Relaxed structures from a DFT study of these cases:
- an N vacancy with added 2 H near the interface of Si3N4 on Si(001)
- an N vacancy near the interface of Si3N4 on Si(001)

They can include metastable forms and reference structures, such as a clean host or a free molecule. Learned potentials proposed many of the starting structures, and made any amorphous part.

A periodic cell (H20N71Si163, charge +2, net moment 1 μB), relaxed in r2SCAN:
254
Lattice="11.5491 0 0 0 11.5491 0 0.5542 0.4135 28.1478" pbc="T T T"
N 6.852 3.523 0.034
N 11.397 5.022 0.091
Si 6.577 8.937 0.069
N 6.577 10.624 0.158
H 0.088 5.993 0.259
N 4.029 3.948 0.478
N 4.162 0.191 0.598
Si 9.734 0.44 0.822
Si 9.925 4.543 0.985
Si 9.73 8.452 0.975
Si 2.471 3.465 1.156
Si 5.635 3.795 1.224
Si 2.81 7.725 1.336
Si 2.548 11.513 1.26
Si 5.653 11.401 1.44
Si 5.209 7.824 1.558
Si 9.971 2.36 2.239
Si 2.118 5.667 2.359
Si 9.768 6.378 2.388
Si 5.882 5.8 2.523
Si 9.633 10.184 2.5
Si 5.99 1.914 2.591
Si 2.156 9.627 2.597
Si 2.268 1.808 2.719
Si 5.716 9.659 2.953
Si 8.035 2.158 3.736
Si 0.18 6.048 3.712
Si 0.204 2.144 3.804
Si 7.871 6.045 3.781
Si 0.093 9.878 3.783
Si 3.962 5.764 3.898
Si 7.822 9.844 3.967
Si 4.145 1.927 4.068
Si 3.833 9.732 4.235
Si 0.178 4.107 5.127
Si 7.926 4.075 5.128
Si 0.159 0.221 5.209
Si 7.89 0.268 5.237
Si 0.159 7.921 5.157
Si 4.041 3.922 5.317
Si 3.948 7.689 5.331
Si 7.85 7.88 5.255
Si 4 0.117 5.508
Si 9.823 4.056 6.527
Si 9.802 0.179 6.61
Si 2.059 4.029 6.576
Si 6.018 4.029 6.569
Si 2.014 7.849 6.62
Si 5.926 7.837 6.609
Si 9.801 7.858 6.564
Si 2.006 0.201 6.698
Si 6.009 0.183 6.692
Si 9.804 2.148 7.925
Si 9.804 5.947 7.944
Si 5.97 2.143 7.986
Si 2.031 2.15 7.995
Si 2.05 5.932 7.967
Si 5.96 5.927 7.966
Si 2.062 9.768 7.982
Si 5.965 9.755 7.982
Si 9.799 9.77 7.958
Si 7.902 2.15 9.32
Si 4.002 2.154 9.298
Si 7.881 5.95 9.316
Si 11.701 5.938 9.34
Si 4.003 5.959 9.289
Si 7.877 9.738 9.343
Si 4.011 9.773 9.309
Si 11.677 2.151 9.353
Si 11.706 9.745 9.354
Si 4.007 0.184 10.595
Si 7.881 0.182 10.603
Si 11.708 0.176 10.624
Si 3.99 4.069 10.677
Si 7.871 4.065 10.713
Si 11.706 4.064 10.739
Si 4.006 7.847 10.699
Si 7.863 7.821 10.74
Si 11.717 7.823 10.747
Si 5.939 0.222 11.92
Si 2.092 0.207 11.955
Si 5.906 4.089 12.037
Si 9.79 11.671 11.963
Si 2.101 4.085 12.087
Si 9.788 4.077 12.089
Si 2.109 7.831 12.117
Si 5.909 7.829 12.097
Si 9.786 7.787 12.109
Si 2.128 2.111 13.341
Si 5.872 2.129 13.301
Si 9.798 2.06 13.255
Si 2.065 9.856 13.321
Si 5.973 9.868 13.273
Si 9.786 9.763 13.353
Si 2.128 5.932 13.591
Si 5.873 5.914 13.552
Si 9.79 5.922 13.591
Si 7.845 2.022 14.515
Si 11.715 2.028 14.591
Si 4.038 10.022 14.562
Si 7.853 9.743 14.683
Si 11.702 9.775 14.707
Si 4.009 2.21 14.77
Si 7.797 5.851 14.918
Si 11.754 5.922 14.98
Si 4.013 5.932 15.099
Si 7.84 11.73 15.921
Si 4.119 8.219 15.961
Si 11.637 11.724 16.007
Si 4 0.295 16.092
Si 7.848 3.74 16.061
Si 11.679 3.794 16.099
Si 7.769 7.868 16.151
Si 11.843 7.973 16.233
Si 3.969 3.826 16.546
H 9.607 9.762 17.172
Si 9.684 0.662 17.277
Si 9.759 3.147 17.295
Si 9.753 8.269 17.304
Si 2.364 8.683 17.383
Si 5.996 11.739 17.368
Si 1.996 11.793 17.382
Si 5.899 8.553 17.455
Si 6.136 3.235 17.611
Si 1.782 3.319 17.715
N 6.07 10.166 18.161
N 2.147 10.257 18.244
N 1.627 1.644 18.468
N 6.189 1.608 18.456
N 2.771 7.445 18.548
N 5.649 7.424 18.756
H 6.848 10.122 18.831
N 9.752 3.983 18.9
N 6.63 4.388 18.884
N 1.298 4.527 18.936
H 6.425 6.788 18.911
H 11.584 7.22 18.941
N 3.979 5.115 19.388
Si 4.181 6.842 19.395
N 11.196 9.847 19.415
Si 9.966 11.091 19.361
Si 1.37 7.363 19.558
Si 9.905 8.638 19.613
Si 8.168 4.125 19.679
Si 11.298 4.234 19.758
Si 1.294 10.145 19.778
H 7.774 11.79 19.865
Si 0.776 1.355 20.023
Si 6.847 1.329 20.098
Si 5.326 4.266 20.056
N 8.835 9.976 20.087
N 10.679 0.813 20.212
Si 2.44 4.907 20.236
H 4.871 2.856 20.284
H 10.062 1.599 20.38
N 0.472 2.9 20.64
N 1.708 8.752 20.568
N 7.62 2.748 20.661
N 1.744 6.343 20.828
N 1.62 11.546 20.792
H 6.209 8.838 20.896
H 4.052 10.29 20.853
N 9.348 7.727 21.006
N 8.358 5.081 21.119
N 4.191 7.111 21.191
N 10.939 5.039 21.281
N 5.937 0.695 21.503
Si 2.623 7.707 21.541
N 5.707 4.865 21.634
H 6.559 5.426 21.64
Si 8.415 9.203 21.583
Si 9.609 6.137 21.71
N 6.672 9.31 21.674
N 3.073 4.333 21.763
N 4.026 10.416 21.868
Si 11.227 3.449 22.032
Si 8.266 3.607 22.013
Si 4.291 5.631 22.188
Si 2.657 11.453 22.205
N 3.215 1.593 22.327
N 9.742 2.745 22.343
Si 5.723 10.588 22.302
Si 4.895 1.66 22.404
H 11.612 8.755 22.486
Si 2.495 3.119 22.829
H 11.046 11.545 22.806
N 11.333 7.966 23.058
N 2.445 8.076 23.121
N 0.816 3.005 23.202
N 8.988 9.525 23.233
N 9.314 6.403 23.444
N 7.992 3.806 23.724
Si 9.845 8.071 23.842
N 2.129 10.849 23.796
N 10.914 11.512 23.817
N 8.239 0.929 23.871
N 5.47 2.023 23.932
Si 9.108 2.409 23.896
N 4.239 5.908 23.892
Si 1.133 7.426 23.932
N 6.07 10.831 24.007
N 1.379 5.777 24.072
H 4.475 7.933 24.198
Si 9.257 11.062 24.191
Si 2.696 9.244 24.322
N 3.094 3.513 24.367
Si 6.647 0.853 24.522
H 0.61 5.268 24.499
Si 8.402 5.325 24.501
Si 2.837 5.197 24.744
N 4.337 8.821 24.671
Si 11.991 2.734 24.839
Si 0.821 11.535 24.781
N 7.046 6.294 24.893
Si 5.496 5.642 25.026
N 10.283 2.516 25.057
Si 4.45 2.81 25.147
N 1.434 8.43 25.328
Si 5.583 9.755 25.3
N 1.307 1.483 25.539
N 10.12 8.391 25.563
N 5.238 4.149 25.821
N 11.955 4.082 25.891
N 8.826 10.827 25.867
N 9.117 4.877 26.026
N 6.597 0.988 26.24
Si 10.315 3.72 26.249
N 11.919 10.705 26.154
N 6.997 8.837 26.284
Si 11.687 9.026 26.268
N 3.928 1.722 26.356
Si 8.837 9.211 26.365
N 2.814 5.336 26.482
Si 6.772 7.075 26.451
N 4.753 10.569 26.519
N 5.186 6.536 26.566
Si 5.04 0.613 27.033
Si 2.298 1.711 26.967
H 4.052 10.016 26.997
Si 4.437 5.087 27.09
Si 8.031 11.918 27.071
Si 1.415 4.574 27.158
H 10.275 3.245 27.631
Si 8.58 5.072 27.694
N 7.788 6.574 27.697
Si 12.01 11.06 27.838
N 9.063 1.319 27.921
N 2.053 3.183 27.944
N 11.617 9.234 28.034
N 2.041 11.877 28.015
H 7.744 2.968 28.13
H 8.381 7.298 28.09
H 2.986 8.323 28.052
N 8.856 8.986 28.073

A periodic cell (H20N71Si163, charge -1), relaxed in r2SCAN:
254
Lattice="11.5491 0 0 0 11.5491 0 0.5542 0.4135 28.1478" pbc="T T T"
N 6.851 3.483 0.04
N 11.401 5.025 0.052
Si 6.593 8.888 0.074
H 0.046 6.012 0.177
N 6.619 10.571 0.216
N 4.023 3.916 0.455
N 4.167 0.165 0.607
Si 9.741 0.432 0.833
Si 9.941 4.523 0.96
Si 9.752 8.429 0.989
Si 2.457 3.467 1.136
Si 5.621 3.768 1.211
Si 2.809 7.722 1.33
Si 2.553 11.507 1.261
Si 5.653 11.364 1.449
Si 5.204 7.81 1.566
Si 9.981 2.357 2.227
Si 2.111 5.664 2.339
Si 9.774 6.353 2.371
Si 5.868 5.78 2.511
Si 9.628 10.178 2.495
Si 5.982 1.894 2.583
Si 2.15 9.629 2.59
Si 2.264 1.813 2.703
Si 5.7 9.643 2.967
Si 8.029 2.165 3.721
Si 0.176 6.05 3.706
Si 0.202 2.151 3.8
Si 7.863 6.044 3.763
Si 0.088 9.883 3.781
Si 3.947 5.769 3.888
Si 7.815 9.842 3.963
Si 4.135 1.936 4.06
Si 3.817 9.733 4.239
Si 0.17 4.113 5.118
Si 7.912 4.083 5.114
Si 0.146 7.926 5.144
Si 0.149 0.23 5.202
Si 7.875 0.276 5.223
Si 7.834 7.881 5.24
Si 4.024 3.933 5.304
Si 3.922 7.697 5.324
Si 3.979 0.131 5.498
Si 9.807 4.076 6.516
Si 9.786 0.197 6.601
Si 2.043 4.046 6.571
Si 5.997 4.051 6.556
Si 1.995 7.858 6.616
Si 5.906 7.852 6.595
Si 9.786 7.872 6.552
Si 1.99 0.221 6.698
Si 5.989 0.204 6.681
Si 9.781 2.172 7.914
Si 9.782 5.97 7.934
Si 9.775 9.786 7.947
Si 2.01 2.176 7.995
Si 5.944 2.171 7.972
Si 2.022 5.951 7.962
Si 5.934 5.953 7.955
Si 2.037 9.784 7.973
Si 5.941 9.775 7.968
Si 3.981 2.192 9.299
Si 7.872 2.186 9.306
Si 11.65 2.185 9.347
Si 3.973 5.993 9.283
Si 7.851 5.982 9.301
Si 11.677 5.965 9.334
Si 3.986 9.806 9.301
Si 7.85 9.769 9.334
Si 11.683 9.773 9.347
Si 3.979 0.219 10.59
Si 7.846 0.223 10.587
Si 11.679 0.208 10.614
Si 3.958 4.117 10.681
Si 7.833 4.107 10.701
Si 11.664 4.101 10.736
Si 3.975 7.884 10.697
Si 7.831 7.851 10.731
Si 11.693 7.851 10.743
Si 9.754 0.175 11.94
Si 2.061 0.253 11.949
Si 5.91 0.265 11.916
Si 5.876 4.152 12.038
Si 2.057 4.13 12.082
Si 9.739 4.126 12.08
Si 9.756 7.821 12.093
Si 2.08 7.88 12.125
Si 5.877 7.875 12.095
Si 9.751 2.112 13.24
Si 2.076 2.16 13.337
Si 5.815 2.187 13.282
Si 9.747 9.81 13.31
Si 2.038 9.914 13.329
Si 5.938 9.913 13.275
Si 2.093 5.973 13.595
Si 5.842 5.98 13.571
Si 9.745 5.968 13.591
Si 7.788 2.089 14.478
Si 11.656 2.1 14.586
Si 4.015 10.08 14.575
Si 7.84 9.789 14.662
Si 11.638 9.856 14.671
Si 3.957 2.277 14.756
Si 7.767 5.949 14.952
Si 11.707 5.969 14.971
Si 3.975 5.964 15.11
Si 7.791 0.236 15.86
Si 11.539 0.246 15.992
Si 7.814 3.806 16.023
Si 4.045 8.252 15.953
Si 3.959 0.384 16.088
Si 11.682 3.852 16.119
Si 7.777 7.986 16.218
Si 11.732 8.044 16.17
Si 3.968 3.847 16.587
Si 1.912 0.286 17.312
Si 5.991 0.27 17.343
Si 9.577 0.784 17.254
Si 9.72 3.247 17.255
Si 2.209 8.724 17.292
H 9.704 9.917 17.277
Si 9.761 8.418 17.416
Si 5.836 8.639 17.426
Si 6.192 3.226 17.637
Si 1.788 3.339 17.759
N 1.97 10.301 18.136
N 5.977 10.254 18.118
N 1.606 1.65 18.418
N 6.34 1.593 18.462
N 2.503 7.485 18.452
H 11.465 6.604 18.724
N 6.657 4.49 18.793
N 5.461 7.638 18.774
N 9.711 4.062 18.852
N 1.277 4.486 19.01
H 5.432 10.249 18.981
N 3.876 5.296 19.272
H 6.25 7.281 19.303
Si 3.988 7.02 19.369
Si 1.028 7.339 19.37
Si 9.177 11.6 19.519
Si 8.141 4.193 19.666
Si 11.248 4.177 19.745
Si 10.09 8.668 19.742
N 11.828 8.865 19.823
Si 1.594 10.065 19.833
N 10.842 0.312 19.942
Si 0.766 1.236 19.937
H 4.765 3.036 19.85
Si 5.256 4.423 19.862
Si 7.119 1.251 20.128
Si 2.391 5.082 20.218
N 9.102 10.008 20.244
N 11.813 2.732 20.53
N 2.865 9.158 20.452
N 7.617 2.814 20.614
N 1.679 6.599 20.743
H 10.971 11.275 20.759
N 1.661 11.519 20.825
H 6.26 8.872 20.883
H 3.593 9.748 20.941
N 9.359 7.698 21.024
N 8.385 5.096 21.131
N 4.198 7.078 21.195
N 10.967 4.967 21.287
N 5.71 4.972 21.435
H 6.542 5.557 21.445
N 6.155 0.624 21.491
Si 2.72 7.824 21.468
Si 8.454 9.157 21.631
N 3.009 4.432 21.705
Si 9.65 6.114 21.723
N 6.737 9.291 21.678
H 5.348 3.043 21.833
Si 11.194 3.326 21.98
Si 8.264 3.6 21.99
Si 4.309 5.626 22.127
N 3.282 1.631 22.244
N 4.152 10.564 22.187
Si 5.04 1.734 22.303
N 9.701 2.67 22.339
Si 5.795 10.61 22.329
Si 2.793 11.521 22.265
H 11.581 8.762 22.524
Si 2.547 3.103 22.724
H 11.057 11.477 22.867
N 2.414 8.188 23.039
N 0.846 2.959 23.12
N 11.341 7.942 23.066
N 9.012 9.477 23.29
N 9.358 6.363 23.469
N 7.983 3.794 23.709
N 4.286 5.877 23.846
N 2.108 10.912 23.837
Si 9.09 2.387 23.9
Si 1.187 7.456 23.901
Si 9.869 8.033 23.878
N 10.897 11.485 23.869
N 8.252 0.907 23.96
N 5.433 1.808 24
N 1.45 5.806 24.014
N 6.268 10.705 24.072
H 4.476 7.948 24.173
Si 9.241 11.029 24.242
N 3.117 3.483 24.294
Si 2.738 9.326 24.259
H 0.648 5.289 24.356
Si 8.417 5.293 24.495
Si 6.646 0.766 24.584
Si 2.878 5.161 24.684
N 4.33 8.789 24.724
Si 12.029 2.751 24.773
Si 0.815 11.544 24.81
N 7.072 6.27 24.898
N 10.317 2.538 25.007
Si 5.522 5.6 24.996
Si 4.459 2.728 25.09
N 1.467 8.455 25.3
Si 5.609 9.717 25.302
N 1.282 1.504 25.563
N 10.154 8.352 25.599
N 5.242 4.096 25.771
N 11.982 4.114 25.82
N 8.854 10.786 25.933
N 9.122 4.838 26.032
Si 10.359 3.715 26.213
N 11.925 10.702 26.184
N 6.611 0.952 26.31
N 7.017 8.785 26.336
Si 11.727 9.017 26.265
N 3.916 1.727 26.388
N 2.839 5.295 26.434
Si 8.864 9.166 26.397
Si 6.786 7.026 26.46
N 4.78 10.548 26.527
N 5.207 6.475 26.555
H 4.018 10.02 26.931
Si 5.033 0.601 27.035
Si 2.288 1.717 26.971
Si 4.452 5.022 27.045
Si 1.423 4.58 27.108
Si 8.038 11.881 27.116
H 10.377 3.226 27.594
Si 8.585 5.022 27.69
N 7.789 6.52 27.719
N 9.063 1.315 27.943
N 2.022 3.196 27.942
Si 12.017 11.048 27.858
H 2.991 8.323 28.047
N 2.038 11.884 28.028
H 7.739 2.927 28.138
H 8.395 7.248 28.091
N 8.873 8.923 28.102
N 11.642 9.217 28.052

A periodic cell (H20N71Si163, charge -1), relaxed in r2SCAN:
254
Lattice="11.5491 0 0 0 11.5491 0 0.5542 0.4135 28.1478" pbc="T T T"
N 6.881 3.507 0.034
N 11.428 5.026 0.05
Si 6.594 8.921 0.059
H 0.121 5.994 0.227
N 6.609 10.606 0.167
N 4.051 3.934 0.437
N 4.183 0.203 0.582
Si 9.748 0.447 0.814
Si 9.959 4.541 0.956
Si 9.749 8.452 0.98
Si 2.491 3.468 1.124
Si 5.647 3.787 1.203
Si 2.57 11.52 1.243
Si 2.823 7.726 1.327
Si 5.667 11.394 1.428
Si 5.219 7.822 1.552
Si 9.988 2.366 2.221
Si 2.132 5.664 2.338
Si 9.788 6.369 2.366
Si 5.888 5.794 2.508
Si 9.64 10.193 2.489
Si 5.997 1.911 2.578
Si 2.168 9.638 2.578
Si 2.279 1.817 2.695
Si 5.716 9.662 2.945
Si 8.041 2.164 3.723
Si 0.191 6.049 3.703
Si 0.213 2.148 3.793
Si 7.88 6.044 3.763
Si 0.103 9.88 3.775
Si 3.966 5.768 3.887
Si 7.827 9.845 3.957
Si 4.148 1.931 4.056
Si 3.836 9.731 4.229
Si 0.179 4.107 5.117
Si 7.925 4.079 5.118
Si 0.16 7.921 5.146
Si 0.161 0.224 5.2
Si 7.886 0.271 5.225
Si 7.848 7.88 5.24
Si 4.039 3.927 5.304
Si 3.938 7.695 5.323
Si 3.993 0.124 5.496
Si 9.818 4.063 6.522
Si 9.797 0.184 6.603
Si 2.055 4.032 6.57
Si 6.01 4.035 6.562
Si 2.009 7.844 6.621
Si 5.92 7.838 6.599
Si 9.798 7.859 6.557
Si 2.002 0.204 6.697
Si 6 0.189 6.686
Si 9.789 2.156 7.921
Si 9.792 5.953 7.945
Si 2.019 2.157 7.994
Si 5.956 2.151 7.982
Si 2.034 5.932 7.968
Si 5.947 5.935 7.964
Si 2.047 9.768 7.982
Si 5.951 9.758 7.975
Si 9.783 9.772 7.952
Si 3.987 2.163 9.302
Si 7.883 2.16 9.323
Si 11.689 5.936 9.345
Si 3.986 5.962 9.294
Si 7.861 5.954 9.321
Si 7.859 9.745 9.343
Si 3.997 9.78 9.312
Si 11.661 2.159 9.353
Si 11.689 9.75 9.355
Si 3.988 0.193 10.602
Si 7.855 0.191 10.604
Si 11.684 0.183 10.625
Si 3.966 4.078 10.691
Si 7.838 4.075 10.727
Si 7.838 7.827 10.747
Si 3.986 7.853 10.707
Si 11.675 4.067 10.751
Si 11.697 7.824 10.752
Si 5.917 0.24 11.933
Si 2.067 0.222 11.959
Si 9.764 11.687 11.962
Si 2.07 4.09 12.099
Si 5.872 4.096 12.065
Si 9.752 4.077 12.102
Si 2.086 7.85 12.129
Si 5.884 7.836 12.115
Si 9.763 7.776 12.111
Si 5.83 2.137 13.336
Si 9.739 2.065 13.277
Si 9.776 9.764 13.33
Si 2.054 9.88 13.341
Si 5.938 9.884 13.283
Si 2.098 2.116 13.36
Si 2.091 5.945 13.597
Si 5.832 5.928 13.586
Si 9.732 5.917 13.614
Si 11.667 2.041 14.586
Si 7.796 2.051 14.562
Si 7.849 9.741 14.649
Si 4.021 10.072 14.601
Si 11.673 9.803 14.705
Si 3.963 2.235 14.809
Si 7.746 5.795 14.969
Si 11.709 5.925 14.981
Si 3.954 5.938 15.123
Si 7.839 11.706 15.9
Si 4.049 8.245 15.971
Si 11.586 11.748 16.014
Si 11.639 3.798 16.1
Si 7.755 7.874 16.118
Si 3.982 0.341 16.171
Si 7.701 3.702 16.185
Si 11.795 7.989 16.224
Si 3.96 3.831 16.612
H 9.589 9.81 17.173
Si 9.64 0.692 17.301
Si 9.716 3.183 17.294
Si 9.712 8.317 17.301
Si 1.915 0.268 17.407
Si 5.89 8.545 17.407
Si 2.268 8.753 17.393
Si 6.056 11.747 17.391
Si 1.756 3.337 17.706
Si 6.034 3.173 17.932
N 6.037 10.149 18.16
N 1.935 10.284 18.287
N 6.402 1.479 18.533
N 1.564 1.664 18.473
N 2.713 7.558 18.564
N 5.629 7.463 18.726
N 6.824 4.641 18.78
H 6.331 6.719 18.789
N 9.805 4.033 18.892
N 1.295 4.568 18.91
H 11.537 7.268 18.941
H 5.417 10.147 18.969
N 3.944 5.245 19.297
Si 4.144 6.934 19.368
Si 9.533 11.388 19.534
Si 1.319 7.408 19.567
Si 9.827 8.703 19.605
H 7.637 9.92 19.619
N 10.93 10.02 19.65
Si 8.216 4.227 19.66
Si 5.348 4.303 19.817
Si 11.325 4.262 19.75
Si 1.082 10.195 19.857
Si 0.735 1.382 20.04
Si 7.274 1.18 20.114
N 8.552 9.898 20.086
Si 2.465 4.955 20.179
N 10.607 0.95 20.25
H 10.102 1.761 20.581
N 7.671 2.81 20.622
N 0.514 2.945 20.638
N 1.572 8.789 20.606
N 1.744 6.376 20.806
N 1.554 11.571 20.841
H 4.022 10.15 20.907
N 9.348 7.746 21.029
N 8.412 5.131 21.141
N 4.167 7.211 21.157
N 10.989 5.073 21.288
H 6.02 8.447 21.32
H 5.245 2.894 21.384
N 5.729 5.006 21.411
H 6.583 5.558 21.405
N 6.145 0.529 21.498
Si 2.584 7.751 21.525
N 3.104 4.356 21.691
Si 9.663 6.15 21.724
Si 8.322 9.053 21.694
N 6.604 9.124 21.818
N 4.038 10.397 21.895
Si 11.279 3.485 22.032
Si 8.29 3.641 21.983
Si 4.334 5.657 22.083
Si 5.067 1.729 22.212
Si 2.694 11.487 22.2
N 3.302 1.551 22.286
N 9.783 2.793 22.347
Si 5.756 10.56 22.31
H 11.634 8.73 22.463
Si 2.584 3.075 22.732
H 11.071 11.51 22.807
N 11.361 7.966 23.072
N 2.462 8.085 23.121
N 0.886 2.994 23.168
N 8.998 9.503 23.256
N 9.363 6.403 23.465
N 8.008 3.809 23.711
N 4.298 5.894 23.817
N 2.15 10.847 23.804
N 10.935 11.482 23.818
N 8.273 0.922 23.887
N 5.507 1.94 23.894
Si 9.127 2.412 23.874
Si 1.167 7.419 23.937
Si 9.885 8.062 23.864
N 1.426 5.772 24.039
N 6.121 10.779 24.032
H 4.481 7.926 24.207
Si 9.274 11.061 24.201
N 3.155 3.49 24.288
Si 2.715 9.253 24.316
Si 6.653 0.825 24.503
H 0.665 5.251 24.466
Si 8.433 5.311 24.488
Si 2.897 5.163 24.664
N 4.341 8.802 24.704
Si 0.489 2.734 24.794
Si 0.847 11.528 24.774
N 7.086 6.291 24.878
N 10.325 2.512 25.022
Si 5.536 5.621 24.969
Si 4.509 2.762 25.054
N 1.456 8.421 25.338
Si 5.598 9.741 25.305
N 1.326 1.482 25.529
N 10.149 8.382 25.581
N 5.276 4.122 25.759
N 11.987 4.085 25.85
N 8.856 10.813 25.882
N 9.145 4.854 26.019
N 6.623 0.968 26.239
Si 10.356 3.703 26.221
N 11.943 10.705 26.155
N 3.957 1.729 26.328
N 7.019 8.816 26.3
Si 11.715 9.027 26.274
N 2.856 5.3 26.417
Si 6.795 7.05 26.435
Si 8.86 9.198 26.373
N 5.215 6.504 26.529
N 4.781 10.558 26.535
Si 2.333 1.716 26.937
Si 5.06 0.618 27.01
Si 4.473 5.043 27.029
H 4.056 10.024 26.994
Si 1.45 4.576 27.109
Si 8.045 11.908 27.07
H 10.347 3.232 27.605
Si 8.608 5.052 27.679
N 7.807 6.549 27.688
Si 12.033 11.071 27.832
N 9.074 1.32 27.914
N 2.07 3.188 27.92
H 3.002 8.322 28.043
N 11.638 9.243 28.041
N 2.067 11.887 27.998
H 7.774 2.952 28.136
H 8.398 7.279 28.077
N 8.874 8.962 28.079
